Simulation summary

According to DFT (PBE), PdPtGeSi (Pm, No. 6) (1/1 superlattice) has an average distance from Pt to its 10 nearest neighbors of 2.731 Å and an average distance from Pd to its 10 nearest neighbors of 2.734 Å. At the DFT (PBE) level, RuPtNi2Si4 (Pm) (2 + 2 superlattice) shows an average distance from Pt to its 10 nearest neighbors of 2.615 Å and an average distance from Ru to its 10 nearest neighbors of 2.594 Å. At the DFT (PBE) level, PdPtNi2Ge4 (Pm, No. 6) (2/2 superlattice) shows an average distance from Pt to its 10 nearest neighbors of 2.732 Å and an average distance from Pd to its 10 nearest neighbors of 2.729 Å.